Within r²SCAN, Pd3NiTi2HfAs4 (space group Pm) is found to have a ΔHf of -0.76 eV atom⁻¹.
Within r²SCAN, K4W2O6S2·3H2O (space group C2/c) is found to have a bandgap pressure coefficient αP of -9.2 meV/GPa, a calculated bandgap volume deformation potential αV of 0.21 eV, a calculated slope of the minimum direct gap vs. ln(V/V0) of -0.09 eV and a hydrostatic bulk modulus of 23.1 GPa.
GaBa3As3 (space group Pnma) was studied in r2SCAN+rVV10 shifted to the HSE06 gap, where its static refractive index n(0) equals 3.15, its electronic dielectric constant equals 9.91, its refractive index at 589 nm equals 3.71, its long-wavelength Δn equals 0.219, its Δn at 589 nm equals 0.386 and its threshold energy for direct absorption of 1 per micrometer equals 1.11 eV.
Within HSE, K2CuCrS4 (space group Fddd) is found to have a calculated minimum vertical gap between the valence and conduction bands of 1.51 eV.